Computed values

bare Rh(111), surface Rh atom (bonded to 9 Rh, and to N and 3 Si of the adsorbate; level with the adsorbate-free surface's top heavy atom) beside reacted trisilylamine (split into H3NSi3 (on Rh) and 6 × H (on Rh)), coverage 1.01 per nm² by RPBE ΔSCF on r2SCAN+rVV10 geometries (remark: its lab check passed, but had no case like this; other products may be lower) => Rh 3d5/2 core-level binding energy (CLBE, Fermi-level reference, aligned to one measured peak) 307.36 eV, Rh 3d5/2 BE shift from the substrate signal 0.14 eV